Computed values

Compound  System  Functional  N 2p share of the orbital emptied by vertical ionization [%]  H 1s share of the orbital emptied by vertical ionization [%]  C 2p share of the orbital emptied by vertical ionization [%]  F 2p share of the orbital emptied by vertical ionization [%]  Nb 4d share of the orbital emptied by vertical ionization [%]  Root-mean-square radius of the orbital emptied by vertical ionization [Å]
gaseous NbF5(NMe3)  name: pentafluoro(trimethylamine)niobium  ωB97M-V//ωB97X-D3(BJ)  54  20  11  5  4  1.8